Calculated properties

amorphous InGaZnO4 of low density (5.53 g/cm³), O atom (bonded to 4 In at 2.07 to 2.32 Å), defect-free, quenched sample 3 | r2SCAN (remark: such values missed their lab check; a learned potential made the glass; the sign means little, as η is near 1) | ¹⁷O quadrupole coupling constant (C_Q) 2.40 MHz | asymmetry ηQ of the quadrupole coupling tensor 0.96